Computed values

We ran DD-PBE0 on HSE06 geometries on Re incorporated on the Ga sublattice in GaN (charge +3, spin 1/2, about Cs symmetry, nucleus: Re with 4 N at 1.86 to 1.88 Å, part of the defect and with the most spin) (remark: transition-metal guests' couplings missed their lab check; the orbital term is left out, and may be large) and found that its anisotropic ¹⁸⁷Re hyperfine constant b (A∥ = a + 2b) is -196 MHz.